DFT results

* α-cristobalite SiO₂(101) surface with 4.9 single silanol groups/nm², reaction O-WF5* + AcOH → O-WF4(OAc)* + HF (co-reactant's ligand exchange; following O-H* + WF6 → O-WF5* + HF; the grafted W is bonded to one O of the surface), in-plane supercell area of 1.63 nm²: transition-state theory on RPBE//r2SCAN+rVV10 (remark: r2SCAN+rVV10 missed its lab check on barriers; a lower path may exist) log10 of the rate constant (s⁻¹) for reaction from the adsorbed state at 300 °C 0.1, log10 of the rate constant (s⁻¹) for reaction from the adsorbed state at 400 °C 1.7
* H/Ge(100)-(2×1) with H-Ge-Ge-H dimers, etch step (*Ge)2(*GeH)Ge(OH) + H2O(g) + NH3(g) → (*Ge)(*GeH)Ge(OH)2 + *GeH + NH3(g) (H2O breaking the Ge-Ge back bond, with NH3 as the proton's relay), simulation cell of 1.28 nm²: transition-state theory on HSE06-D3(BJ)//r2SCAN+rVV10 (remark: r2SCAN+rVV10 missed its lab check on barriers; a barrierless path may exist) log10 of the rate constant in s⁻¹ for reaction from the adsorbed state at 25 °C -20.0, log10 of the rate constant in s⁻¹ for reaction from the adsorbed state at 250 °C -6.8, log10 of the rate constant in s⁻¹ for reaction from the adsorbed state at 600 °C 0.3